Computed values

At the r²SCAN+rVV10 level, MnTi3Co4 in Im-3m shows a net magnetization of 0.84 Bohr magnetons per atom.

According to GGA-PBEsol, CdIn2GeO6 in R-3 has a formation energy from the elements of -1.49 eV per atom.

At the DFT-LDA level, Ta2AlLuO8 in Imm2 (remark: doubtful: it includes the strain energy of another functional's geometry) shows a formation energy from the elements of -3.34 eV per atom.

At the GGA-PBEsol level, BiCuOTe in P4/nmm (-0.75% uniaxial strain along [100]) shows a DOS near E_F (about ±0.2 eV) of 0.101 states/eV per atom, an elastic strain energy of 0.323 meV/atom and a σ (uniaxial, tension positive) of -0.722 GPa.